Calculated properties

At the r2SCAN ΔSCF on r2SCAN+rVV10 geometries level, a surface Zn atom (bonded to 3 O, and to N of the adsorbate; 1.6 Å below the adsorbate-free surface's top heavy atom) beside reacted trisilylamine (split into H8NSi3 (on O and Zn) and H (on Ga)) on bare amorphous InGaZnO4 substrate (coverage 0.86 per nm²) (remark: its lab check passed, but had no case like this; one small patch, and a learned potential made the glass; other products may be lower) shows a core-level Zn 2p3/2 binding-energy shift (relative to the substrate's own line) of 0.31 eV, an initial-state part of the Zn 2p3/2 shift (relative to the substrate's own line) of 0.29 eV and a final-state (screening) part of the Zn 2p3/2 shift (relative to the substrate's own line) of 0.02 eV.
At the r2SCAN+rVV10 level, RuO4 adsorbed on a full inhibitor layer of pyridine (bound by pyridine → C5H4N* + ½ H2; 4.5 per nm²) on clean TiN(100) (1.78 nm² cell) (remark: its electronic state is in doubt; the adsorbed precursor is ionized, so this holds only at about one per cell) shows a shortest distance from the molecule's O to an inhibitor's H of 2.13 Å, a height of the precursor's Ru above the undisturbed layer's top heavy atom of 0.6 Å and a net Bader charge of the adsorbed molecule of -0.98 e.
At the PBEsol (partly with r2SCAN force constants) + T-matrix level, a substitutional bismuth atom (Bi_{Si}) in silicon-I (charge +1) (remark: not checked against measurements; from a small supercell, whose images affect the defect strongly) shows a resonant phonon-scattering frequency of 1.8 THz.
According to rev-vdW-DF2, W in place of one Rh atom in the top plane of the stepped Rh(211) surface has a height of W above the clean surface's top atoms of -0.08 Å, a displacement of W from the lattice site of 0.09 Å, a distance from W to the nearest Rh of 2.49 Å, a Bader charge of W of 0.86 e and a largest displacement of a host atom of 0.13 Å.
According to r2SCAN+rVV10, the band of the bend of SiH bonded to three C (6 modes per cell) at the reacting site after the step Si-H* + SiMe3(NMe2) → Si-SiMe3* + HNMe2 on H-terminated 4H-SiC(0001) (one H per surface Si atom) (1.0 nm² cell) (remark: not checked against measurements; the product may have lower forms; less sure, as it couples to atoms that were held) has an infrared intensity (per cell, field normal to the surface) of 0.4 km/mol.
At the PBE0-D3(BJ) on r2SCAN+rVV10 geometries level, the reaction Si-O + H2 → Si-H + H-O of one molecule with one Si-O bond in amorphous SiO2 (lowest found in a search over such bonds) (remark: the same calculation in r2SCAN+rVV10 missed its lab check on reaction energies; a learned potential made the glass) shows a reaction energy (from the free gas and the empty glass, negative if favourable) of 0.15 eV.
According to PBEsol on HSE06 geometries, a Si dangling bond (backed by three Si) (charge 0; spin moment 1 μB; 0.6 Å into the Si from the interface; nearest its centre are Si at 0.0 Å, Si at 2.3 Å and Si at 2.3 Å) in a stack of HfSiO4 on Si(001) (remark: atoms' shifts narrowly missed their lab check; one small model of the interface) has an initial-state Si 2p binding-energy shift caused by the defect (one atom 3.7 Å from the defect's centre) of 0.01 eV, an initial-state Si 2p binding-energy shift caused by the defect (one atom 3.8 Å from the defect's centre) of 0.00 eV, an initial-state Si 2p binding-energy shift caused by the defect (mean over 2 atoms 3.9 Å from the defect's centre) of 0.01 eV, an initial-state O 1s binding-energy shift caused by the defect (one atom 4.0 Å from the defect's centre) of 0.00 eV, an initial-state Si 2p binding-energy shift caused by the defect (one atom 4.0 Å from the defect's centre) of 0.01 eV and an initial-state Si 2p binding-energy shift caused by the defect (mean over 2 atoms 4.1 Å from the defect's centre) of 0.01 eV.
According to PBEsol ΔSCF on r2SCAN+rVV10 geometries, a surface Ru atom (bonded to O and 9 Ru, and to In of the adsorbate; 1.2 Å below the adsorbate-free surface's top heavy atom; one of 3 alike) beside reacted InMe3 (split into CH3In (on Ru) and 2 × CH3 (on Ru)) on Ru(0001)-p(2×2)-O (θ = 1/4, hcp sites) (coverage 0.99 per nm²) (remark: its lab check passed, but had no case like this; other products may be lower) has a core-level Ru 3d5/2 binding energy (from the Fermi level, calibrated to one measured line) of 279.90 eV and a core-level Ru 3d5/2 binding-energy shift (relative to the substrate's own line) of -0.09 eV.
At the r2SCAN+rVV10 level, the reaction B-N + HF → B-F + H-N of one molecule with one B-N bond in SiBCN glass (H atomic fraction 8%, model stoichiometry Si28B24N54C8H10) (at one 1.43 Å bond picked as typical, with the attacked B bonded to 3 N, and the leaving N to 3 B at angles of 111° and 123° to the bond, before the molecule comes) (remark: the glass is a bond-switching model) shows a Bader charge of the attacked B of 2.26 e and a Bader charge of the leaving N of -2.26 e.
According to HSE06 (relaxed in HSE06), F_i defect in amorphous In-Ga-Zn oxide, cation ratio In:Ga:Zn = 1:3:2 (at a site where it rests at charge -1 as a fluoride ion, with F bonded to Ga at 1.91 Å, Zn at 2.16 Å, Fermi level at the conduction band minimum, against ½F2) (remark: a learned potential made the glass; not checked against measurements; one site in one model) has a formation energy (charge -1) of -3.60 eV.
According to LC-ωPBE-D3(BJ)/SMD//B3LYP-D4, Si-H oxidation of SiF3-H by HO2⁻(aq) (3 further explicit waters, etchant at 1 mol/L, multistep oxidation) (remark: this method missed its lab check; no saddle was found, so a constrained structure stands in for it; in ωB97M-V/SMD it lies below a neighboring minimum, so is no barrier from that side) has a Gibbs energy of the first transition state relative to the separated reactants (Si-O forms, 25 °C) of 15.7 kJ/mol.
At the RPBE level, S diffusion in bulk fcc Ag (remark: the same calculation in r2SCAN missed its lab check) shows an activation energy including any defect formation of 0.90 eV.
At the r²SCAN level, a Zn atom (bonded to 3 O; to 4 O without the defect; 1.75 Å from the defect) at an O vacancy (charge 0; the missing O was bonded to 2 In and 1 Zn; nearest metals In at 1.7 Å, Zn at 1.7 Å, In at 1.8 Å, Zn at 3.4 Å and Zn at 3.5 Å) in amorphous ternary oxide containing indium and zinc in a mole ratio of 1 to 1 (remark: not checked against measurements; a learned potential made the glass; with the core hole its sign may differ) shows an initial-state Zn 1s binding-energy shift (relative to its element's mean in the defect-free film) of 0.67 eV and an initial-state Zn 1s binding-energy shift (relative to the same atom without the defect) of 1.06 eV.
At the CCSD(T)//ωB97X-D3(BJ) level, the gas-phase dissociation SiMe2(NHSiMe3) → SiMe2 + NHSiMe3 (remark: not checked against measurements) shows a bond dissociation energy at 0 K of 3.73 eV.
At the r2SCAN+rVV10 level, initially bare α-MoO3(010), after adsorbing 3.1 HF per nm² (1.29 nm² cell) (remark: the slab may be too thin) shows a mean Bader charge (added H bonded to 1 F) of 0.76 e and a mean H-F bond length (added H bonded to 1 F) of 0.958 Å.
At the r²SCAN level, the 96 O atoms in amorphous In-Ga-Zn oxide (In:Ga:Zn = 4:2:3) (defect-free, quenched sample 6) (remark: not checked against measurements; a learned potential made the glass) shows a standard deviation over atoms of the initial-state O 1s shift of 0.34 eV, a lowest initial-state O 1s binding-energy shift (relative to their mean) of -0.94 eV and a highest initial-state O 1s binding-energy shift (relative to their mean) of 0.78 eV.